Simulation summary

According to r2SCAN meta-GGA, the (110) surface of TaNbW2 (P4/mmm) (4.5 Å film) has an E_vac − E_F of 4.62 eV.
At the DFT-LDA level, a film with its surfaces parallel to the (11-20) planes of Y2C (thickness: approx. 7 Å) shows an E_vac − E_F of 2.95 eV.